orthorhombic La7PN5 in Cmcm, No. 63
functional: r2SCAN
mean Bader charge (La): 1.56 e
mean Bader charge (P): -1.81 e
mean Bader charge (N): -1.83 e

tetragonal intermetallic Ti3Pd2Zn in P4mm, No. 99
functional: r2SCAN
shear modulus: 47.0 GPa
Young's modulus: 127 GPa
Poisson ratio: 0.35
density: 7.53 g/cm³
hydrostatic bulk modulus: 146 GPa
universal anisotropy index: 2.9

orthorhombic silver aluminum tin sulfide AgAlSnS4 in Imma, No. 74
functional: r2SCAN
energy above hull: 17 meV/atom
cohesive energy: 3.79 eV/atom
density: 4.39 g/cm³
formation energy with spin-orbit coupling: -0.713 eV/atom

Ba4SbAsO in I4mm
functional: r2SCAN+rVV10
electrons per atom (filled shells, Ba 5p): 5.9
band centre from the valence band top (filled shells, Ba 5p): -13.28 eV
electrons per atom (filled shells, Sb 5s): 1.8
band centre from the valence band top (filled shells, Sb 5s): -7.78 eV
electrons per atom (filled shells, Sb 5p): 4.9
band centre from the valence band top (filled shells, Sb 5p): -0.96 eV

rhombohedral sodium protactinium uranium nitride Na4Pa3UN8 in R-3m, No. 166
functional: r2SCAN
energy of formation: -1.39 eV/atom

orthorhombic intermetallic PdGa2Al in Cmcm, No. 63
functional: r2SCAN
field gradient Vzz (Pd): 4.18 ×10²¹ V/m²
field gradient's asymmetry (Pd): 0.03
quadrupole coupling size (Pd): 66.8 MHz
highest NQR line (Pd): 20.0 MHz
field gradient Vzz (Ga): 1.55 ×10²¹ V/m²
field gradient's asymmetry (Ga): 0.52

monoclinic rubidium actinium neptunium telluride Rb3AcNp2Te6 in C2/m, No. 12
functional: r2SCAN+rVV10 shifted to the HSE06 gap
refractive index at long wavelengths: 2.39
electronic permittivity: 5.70
refractive index at 589 nm: 2.78
birefringence at long wavelengths: 0.228
birefringence at 589 nm: 0.687
onset of direct absorption at 1 per μm: 2.14 eV

monoclinic intermetallic InGaBi in P21/m, No. 11
functional: r2SCAN+rVV10
electrons per atom (filled shells, Bi 6s): 1.7
band centre from the Fermi level (filled shells, Bi 6s): -10.72 eV
electrons per atom (filled shells, Bi 6p): 3.0
band centre from the Fermi level (filled shells, Bi 6p): -2.87 eV

tetragonal intermetallic MgPd15In4 in P4/mmm, No. 123
functional: r2SCAN
volume: 15.8 Å³/atom

monoclinic sodium lithium ruthenium oxide NaLiRuO3 in C2/m, No. 12
functional: r2SCAN
electrons per atom (filled shells, Ru 4d): 5.9
band centre from the valence band top (filled shells, Ru 4d): -3.65 eV
electrons per atom (filled shells, O 2p): 5.0
band centre from the valence band top (filled shells, O 2p): -4.23 eV

monoclinic manganese iron telluride MnFe3Te4 in Cm, No. 8
functional: r2SCAN
largest spin moment within a sphere: 3.88 μB

tetragonal Al2CuIr2NiZr2 in P-4m2, No. 115
functional: r2SCAN
bulk modulus: 185 GPa

orthorhombic palladium antimonide Pd4Sb in Cmmm, No. 65
functional: r2SCAN
energy of formation: -0.29 eV/atom

orthorhombic EuK4Si3O9 in Ama2, No. 40
functional: r2SCAN
mean Bader basin volume (K): 19.1 Å³
mean Bader basin volume (Eu): 18.7 Å³
mean Bader basin volume (Si): 2.9 Å³
mean Bader basin volume (O): 17.3 Å³

orthorhombic AuYBaTeSe2 in Cmcm, No. 63
functional: r2SCAN
r2SCAN gap without the coupling: 1.19 eV

orthorhombic magnesium orthovanadate in Cmce, No. 64
functional: r2SCAN
elastic constant (C11): 205 GPa
elastic constant (C12): 66.2 GPa
elastic constant (C13): 71.3 GPa
elastic constant (C22): 234 GPa
elastic constant (C23): 80.7 GPa
elastic constant (C33): 212 GPa

triclinic gold(III) iodide in P-1, No. 2
functional: r2SCAN+rVV10
distance to the next valence band: 0.23 eV

trigonal titanium monofluoride in P3m1, No. 156
functional: r2SCAN+U+rVV10
states at the Fermi level: 0.14 per eV per atom

tetragonal barium lanthanum manganese selenide BaLa2MnSe5 in I4/mcm, No. 140
functional: r2SCAN+rVV10 shifted to the HSE06 gap
refractive index at long wavelengths: 2.71
electronic permittivity: 7.33
refractive index at 589 nm: 3.07
birefringence at long wavelengths: 0.005
birefringence at 589 nm: 0.023
onset of direct absorption at 1 per μm: 2.15 eV

rhombohedral TiSe2O6 in R3, No. 146
functional: r2SCAN+rVV10
elastic constant (C15): -0.4 GPa

orthorhombic silver nickel fluoride AgNiF3 in Cmcm, No. 63
functional: r2SCAN+U
mean Bader charge (Ag): 0.80 e
mean Bader charge (Ni): 1.48 e
mean Bader charge (F): -0.76 e

monoclinic francium rubidium oxide FrRbO2 in C2/c, No. 15
functional: r2SCAN+rVV10
nearest neighbours (O–O): 1.50 Å
nearest neighbours (Rb–O): 2.76 Å
nearest neighbours (Fr–O): 2.92 Å

orthorhombic intermetallic EuPtGa in Pnma, No. 62
functional: r2SCAN
mean Bader basin volume (Eu): 18.8 Å³
mean Bader basin volume (Pt): 26.9 Å³
mean Bader basin volume (Ga): 16.6 Å³

monoclinic Zn2AsPO7 in Cm, No. 8
functional: r2SCAN
mean Bader basin volume (Zn): 9.5 Å³
mean Bader basin volume (As): 7.1 Å³
mean Bader basin volume (P): 2.7 Å³
mean Bader basin volume (O): 13.8 Å³

CaLaCuSe3 in Cmcm
functional: r2SCAN+rVV10 shifted to the HSE06 gap
refractive index at long wavelengths: 2.62
electronic permittivity: 6.85
refractive index at 589 nm: 2.87
birefringence at long wavelengths: 0.052
birefringence at 589 nm: 0.024
onset of direct absorption at 1 per μm: 2.42 eV

monoclinic copper cobalt fluoride Cu2CoF6 in C2/m, No. 12
functional: r2SCAN+U
energy of formation: -1.95 eV/atom

Ba3Ca2Bi3 in P63/mcm
functional: r2SCAN+rVV10
states at Fermi level with spin-orbit coupling: 0.011 per eV per atom

C22H36N2O8S2 in P-1
functional: r2SCAN+rVV10
energy above hull: 142 meV/atom
cohesive energy: 4.51 eV/atom
density: 1.43 g/cm³

SrCa4Co2N4 in P4/ncc
functional: r2SCAN
field gradient Vzz (Sr): 14.8 ×10²¹ V/m²
field gradient's asymmetry (Sr): 0.00
quadrupole coupling size (Sr): 109 MHz
highest NQR line (Sr): 18.2 MHz
field gradient Vzz (Ca): -3.37 ×10²¹ V/m²
field gradient's asymmetry (Ca): 0.59

monoclinic titanium vanadium gold carbide Ti2V4Au3C3 in C2/c, No. 15
functional: r2SCAN
plasma frequency: 2.38 eV
rms Fermi velocity: 2.07 ×10⁵ m/s
resistivity times mean free path: 21.5 ×10⁻¹⁶ Ω m²
lowest plasma frequency: 2.14 eV
highest plasma frequency: 2.56 eV
resistivity times mean free path along best axis: 18.8 ×10⁻¹⁶ Ω m²

hexagonal intermetallic Mg2Ga in P-62c, No. 190
functional: r2SCAN
mean Bader charge (Mg): 1.45 e
mean Bader charge (Ga): -2.90 e

orthorhombic intermetallic Ti6Zn5In in Immm, No. 71
functional: r2SCAN
log moment slope with log volume: 0.51
hydrostatic bulk modulus: 112 GPa